At the ωB97M-V//ωB97X-D3(BJ) level, gaseous RhCp(N2) (name: (cyclopentadienyl)(dinitrogen)rhodium) (remark: not checked against measurements; a ground state's spin is unsure) shows a vertical ionization energy of 6.68 eV, an adiabatic ionization energy of 6.42 eV, a vertical electron affinity of 0.79 eV and an adiabatic electron affinity of 1.04 eV.